| Compound | Theory | Remark | Result |
|---|---|---|---|
| Si0.64C0.17N0.11O0.08 glass (2.235 g/cm3) | r2SCAN+rVV10 | a learned potential made the glass; this method failed its lab check; its conductivities tend to be low | Allen-Feldman thermal conductivity (600 K) 0.783 W/(m K) |
| Ta0.64Y0.31Ti0.05O2.17 glass | r2SCAN+rVV10 | a learned potential made the glass; this method failed its lab check; its conductivities tend to be low | Allen-Feldman thermal conductivity (600 K) 0.844 W/(m K) |
| Ge0.09Se0.83S0.08 glass | r2SCAN+rVV10 | a learned potential made the glass; this method failed its lab check; its conductivities tend to be low | Allen-Feldman thermal conductivity (100 K) 0.115 W/(m K); Allen-Feldman thermal conductivity (150 K) 0.120 W/(m K); Allen-Feldman thermal conductivity (200 K) 0.122 W/(m K); Allen-Feldman thermal conductivity (250 K) 0.123 W/(m K); Allen-Feldman thermal conductivity (400 K) 0.125 W/(m K); Allen-Feldman thermal conductivity (500 K) 0.125 W/(m K) |
| Ge0.08Si0.36Se0.56 glass | r2SCAN+rVV10 | a learned potential made the glass; this method failed its lab check; its conductivities tend to be low | Allen-Feldman thermal conductivity (600 K) 0.182 W/(m K) |
| amorphous Hf60Lu40 oxynitride with 50% N | r2SCAN+rVV10 | a learned potential made the glass; this method failed its lab check; its conductivities tend to be low | Allen-Feldman thermal conductivity (100 K) 0.402 W/(m K); Allen-Feldman thermal conductivity (150 K) 0.525 W/(m K); Allen-Feldman thermal conductivity (200 K) 0.618 W/(m K); Allen-Feldman thermal conductivity (250 K) 0.687 W/(m K); Allen-Feldman thermal conductivity (400 K) 0.798 W/(m K); Allen-Feldman thermal conductivity (500 K) 0.832 W/(m K) |
| Ge0.45Sb0.25Te0.3 glass | r2SCAN+rVV10 | a learned potential made the glass; this method failed its lab check; its conductivities tend to be low | Allen-Feldman thermal conductivity (600 K) 0.167 W/(m K) |
| amorphous Si61Mg28Al11 oxide | r2SCAN+rVV10 | a learned potential made the glass; this method failed its lab check; its conductivities tend to be low | Allen-Feldman thermal conductivity (100 K) 0.472 W/(m K); Allen-Feldman thermal conductivity (150 K) 0.676 W/(m K); Allen-Feldman thermal conductivity (200 K) 0.818 W/(m K); Allen-Feldman thermal conductivity (250 K) 0.918 W/(m K); Allen-Feldman thermal conductivity (400 K) 1.09 W/(m K); Allen-Feldman thermal conductivity (500 K) 1.15 W/(m K) |
| amorphous 30.7Al<sub>2</sub>O<sub>3</sub>–27.5SiO<sub>2</sub>–24.8HfO<sub>2</sub>–17TiO<sub>2</sub> (mol%) | r2SCAN+rVV10 | a learned potential made the glass; this method failed its lab check; its conductivities tend to be low | Allen-Feldman thermal conductivity (600 K) 1.15 W/(m K) |